Simulation summary

8-formula-unit CaTiO₃ perovskite supercell with 1 Na substituted for Ca and 1 Nb for Ti, one quasi-random cell, stress-free, space group P1, pseudocubic axes a ≤ b ≤ c | GGA-PBEsol (remark: not checked against measurements; the perovskite cell's tilts and polarity may come from its cation order) | mean bond angle at the anions that join octahedra 153.7 degrees | largest deviation of a cell angle from 90° 1.1 degrees